CO-precovered Rh(111) (9.9 CO per nm²) with adsorbed CH3CH2OH, 1.01 nm² cell
functional: r2SCAN+rVV10//rev-vdW-DF2
remark: the same calculation in rev-vdW-DF2 missed its lab check on clean surfaces; the slab's lower magnetic state isn't used
adsorption energy, with more negative values meaning stronger binding: -1.03 eV
E_ads − E_ads(clean surface), positive if weaker: -0.08 eV

Cr(CO)6 on F-terminated monoclinic HfO2(-111), 18.3 F per nm², coverage 0.76 per nm², intact
functional: ωB97M-V//r2SCAN+rVV10
remark: not checked against measurements; the surface is metastable, as it has a lower form; a bond of the surface opens
E_ad (negative values indicate attraction to the surface): -0.69 eV

chlorine adatom on the clean GaP (110) surface, coverage 0.80 per nm²
functional: ωB97M-V//r2SCAN+rVV10
remark: the same calculation in r2SCAN+rVV10 missed its lab check
E_ad (negative values indicate attraction to the surface): -2.32 eV
adsorption energy per half Cl2 molecule consumed, free Cl2 as reference: -1.07 eV

COS adsorbed on bare α-Al2O3(0001), coverage 0.73 per nm², intact
functional: RPBE-D3//r2SCAN+rVV10
remark: not checked against measurements
E_ad (negative values indicate attraction to the surface): -1.16 eV

SiCl4 on a Si(100)-(2×1) slab whose dimer atoms each carry one F, coverage 0.85 per nm², intact
functional: RPA+rSE@PBEsol//r2SCAN+rVV10
remark: not checked against measurements
E_ad (negative values indicate attraction to the surface): -0.31 eV

TiI4 on clean NiSi(010) (Pnma setting, b the shortest axis), coverage 0.89 per nm², intact
functional: r2SCAN+rVV10
remark: not checked against measurements; partly dissociated, with a bond stretched by over 18%; the thin slab distorts; the surface is metastable, as it has a lower form; at best metastable, as a reacted form is lower in r2SCAN+rVV10
E_ad (negative values indicate attraction to the surface): -2.93 eV

Al(Me-amd)(CH3)2/CoAl(110) (Al/Co termination), Me-amd: N,N'-dimethylacetamidinate
functional: optB88-vdW//rev-vdW-DF2
remark: the same calculation in rev-vdW-DF2 missed its lab check; a bond is so stretched that an adsorbate may be little more than its pieces
adsorption energy, with more negative values meaning stronger binding: -1.85 eV
formation energy taking Al(s), CH4(g), NH3(g) and H2(g) as the reference states: 2.44 eV

SiMe3F adsorbed on β-Si3N4(0001) with 6.0 NH2 and 6.0 NH per nm², coverage 0.67 per nm², intact
functional: HSE06-D3//r2SCAN+rVV10
remark: not checked against measurements
E_ad (negative values indicate attraction to the surface): -0.48 eV

SiH4 adsorbed on Si-terminated tetragonal MoSi2(112) precovered with 4.0 N(CH3)2 per nm², 1.24 nm² cell
functional: RPBE//rev-vdW-DF2
remark: the same calculation in rev-vdW-DF2 missed its lab check on clean surfaces
adsorption energy, with more negative values meaning stronger binding: 0.18 eV
E_ads − E_ads(clean surface), positive if weaker: 0.07 eV

tricarbonyl(1,3-cyclohexadiene)ruthenium adsorbed on diamond(100)-(2×1), with one H on each dimer atom, coverage 0.99 per nm², intact
functional: RPBE-D3//r2SCAN+rVV10
remark: not checked against measurements
E_ad (negative values indicate attraction to the surface): -0.50 eV

SiMe2(NMe2)2 adsorbed on hydroxylated wurtzite ZnO(10-10), with 3.0 terminal OH, 3.0 bridging OH and 3.0 H2O per nm², coverage 0.75 per nm², intact
functional: HSE06-D3//r2SCAN+rVV10
remark: not checked against measurements
E_ad (negative values indicate attraction to the surface): -0.79 eV

ClF3 on bare low-quartz SiO2(0001) with siloxane bridges, coverage 0.70 per nm², intact
functional: RPBE-D3//r2SCAN+rVV10
remark: not checked against measurements
E_ad (negative values indicate attraction to the surface): -0.25 eV

TaF5 adsorbate on a clean TiO2(101) substrate (anatase phase), coverage 0.86 per nm², intact
functional: rev-vdW-DF2//r2SCAN+rVV10
remark: not checked against measurements; counts from the monomer, though the vapour can be largely dimers
E_ad (negative values indicate attraction to the surface): -1.84 eV

PH3 adsorbed on bare β-Mo2N(001), coverage 0.69 per nm², intact
functional: RPBE
remark: the same calculation in r2SCAN+rVV10 missed its lab check; the surface is metastable, as it has a lower form; at best metastable, as a reacted form is lower in r2SCAN+rVV10
E_ad (negative values indicate attraction to the surface): -0.67 eV

atomic chlorine on Ru(0001) precovered with a monolayer of H at fcc hollow sites, coverage 0.99 per nm²
functional: vdW-DF2
remark: not checked against measurements
E_ad (negative values indicate attraction to the surface): -1.82 eV
adsorption energy per half Cl2 molecule consumed, free Cl2 as reference: -0.68 eV

CH2NH adsorbed on Si-terminated TiSi(210) (axes b < c < a)
functional: optB88-vdW//rev-vdW-DF2
remark: the same calculation in rev-vdW-DF2 missed its lab check
adsorption energy, with more negative values meaning stronger binding: -1.60 eV
ΔE_f (vs. CH4(g), NH3(g), H2(g)): 0.74 eV